First-principles data

- gas-phase reaction SiH2(NCMe) → SiH2 + MeCN, NCMe: acetonitrile: PBE0-D3(BJ) r(Si-N), leaving ligand, reactant geometry 1.882 angstrom, Wiberg-Mayer bond order to the leaving group (total) 0.70, relaxed force constant of the bond that breaks 138 N/m, total Bader charge of the departing ligand in the reactant complex -0.16 e, unrelaxed electronic dissociation energy 120 kJ/mol
- a-Si$_3$N$_4$ with 4.3 NH$_2$ sites and 4.3 NH sites per nm² of surface, surface N atom (bonded to 2 H and Si, and to Hf of the adsorbate; donating 2 H bonds to N; 0.8 Å below the adsorbate-free surface's top heavy atom) beside intact adsorbed Hf(NMe2)4, coverage 0.86 × 10¹⁴ cm⁻²: HSE06 ΔSCF on r²SCAN+rVV10 geometries (remark: its lab check passed, but had no case like this; one small patch, and a learned potential made the glass; the surface is metastable, as it has a lower form; a bond of the surface opens) N 1s core-electron binding energy (CEBE) from the adsorbate-free substrate's vacuum level on a scale anchored to one measured line 402.68 eV, N 1s relative binding energy (substrate line set to zero) 1.61 eV